Simulation summary

Calculations on the point defect As_{i}^0 in TiNbCAs (P63mc, No. 186) (32-atom cell) with DFT (PBEsol) yield a density of states within about 0.4 eV of the Fermi level of 0.348 states/eV per atom.

Calculations on the (11-20) surface of Co2Pt2Ni3 (R-3m, No. 166) (6.5 Å film) with r2SCAN+rVV10 yield a net magnetic moment of 1.05 μB/atom.

Calculations on ZrTiVN3 (P3m1, No. 156) with DFT (PBEsol) yield a formation energy of -1.65 eV/atom.

Calculations on a (11-20) slab of SrPdSb (about 9 Å thick (on the ordered crystal's own axes)) with PBEsol+DMFT yield a largest lasting moment of a d shell in the paramagnet of 0.030 μB, a largest instantaneous moment of a d shell of 0.585 μB and a mass enhancement of the quasiparticles of 1.005.

Calculations on MgCd4SeTe4 (Cm, No. 8) with hybrid DFT (HSE06) yield a formation energy of -0.72 eV/atom.

With r2SCAN+rVV10, we obtain for Ba2Mg4AgAuSi2 (Amm2) a theoretical band gap of 0.00 eV.

Calculations on a sheet of Ge9S9AsSe8 (far pair) with DFT (LDA) (remark: doubtful: it includes the strain energy of another functional's geometry) yield an interaction energy of the pair (negative for attraction) of -0.859 eV.

Calculations on Sr2Li3AgAl2Se8 (P2, No. 3) with SevenNet-0 (machine-learned potential) (remark: doubtful) yield a formation energy of -1.14 eV/atom.

With r2SCAN+D4, we obtain for the point defect Ga_{Mg} in wurtzite-stannite MgCu2SiS4 (1 in 4) a net spin moment of the cell of 1 μB and a largest spin moment on one atom of 0.246 μB.

With DFT (r2SCAN), we obtain for the (111) surface of CrIr3 (Pm-3m, No. 221) (4.4 Å film) a theoretical band gap of 0.00 eV.

With DFT (PBEsol), we obtain for a neutral H interstitial in LiBaInCl6 (P312) (27-atom cell, from the pure elements) a formation energy of 1.50 eV.

With PBEsol+DMFT, we obtain for Sc2CrReCSi2 (P1, No. 1) a largest lasting moment of a d shell in the paramagnet of 0.288 μB, a largest instantaneous moment of a d shell of 1.924 μB and a mass enhancement of the quasiparticles of 1.141.